First-principles data

When a Si atom (bonded to 3 Si at 2.35 to 2.42 Å; 2.0 Å from the defect's centre; 3.9 Å into the Si from the interface) at a Si vacancy (charge 0; 4.8 Å into the Si from the interface) in a stack of Si(001)–SiO2 interface model 3 is calculated with PBEsol ΔSCF on HSE06 geometries (remark: atoms' shifts narrowly missed their lab check; one small model of the interface; the frozen core made Si's shifts 12% too large in test molecules), the core-level Si 2p binding-energy shift (relative to the mean line inside the Si without the defect) is 0.21 eV, the initial-state part of the Si 2p shift (relative to the mean line inside the Si without the defect) is 0.44 eV and the final-state (screening) part of the Si 2p shift (relative to the mean line inside the Si without the defect) is -0.23 eV.